Simulation summary

Compound; Space group; Case; Theory; Result
Pd₂Ta₅Mo₂N₆; P3m1, No. 156; -; r2SCAN+rVV10; volume per atom 11.6 Å³ per atom
Mo₆Ni₁₆Ge₇; Fm3̄m, No. 225; (111) face, NM calculation; r2SCAN meta-GGA; surface energy per unit area 1.87 J/m²